a free-standing (110) film of 6 cation layers cut from tetragonal (P42/nmc) Hf0.5Zr0.5O2 (indexed on a 3.6 × 3.6 × 5.2 Å cell, Hf and Zr in alternate planes, with 1 HF taken up on each face per 26 Å² cell) was studied in r²SCAN+rVV10 (remark: not checked against measurements; it may have no barrier to the lower form; only metastable), where its surface energy (mean of both faces, relative to the crystal and free HF at 0 K) equals 0.64 J/m2, its energy relative to the bulk monoclinic (P21/c) phase and free HF at 0 K equals 269.9 meV per cation, its energy change from the bare film (per HF taken up, negative if favorable) equals -2.539 eV and its energy above the lowest structure found for this film equals 34 meV per cation.
a slab model of the antipolar orthorhombic Pbca HfO₂ (100) surface (free-standing, 6 cation layers) (Miller indices referred to a 10.0 × 5.2 × 5.0 Å cell, 1 NH₃ adsorbed per 26 Å² surface cell on each side) was studied in PBEsol on r²SCAN+rVV10 geometries (remark: not checked against measurements), where its surface energy (mean of both faces, relative to the crystal and free NH3 at 0 K) equals 0.98 J/m2, its energy relative to the bulk monoclinic (P21/c) phase and free NH3 at 0 K equals 310.3 meV per cation, its energy of the crystal that it was cut from relative to the bulk monoclinic (P21/c) phase equals 42.3 meV per cation and its energy change from the bare film (per NH3 taken up, negative if favorable) equals -1.590 eV.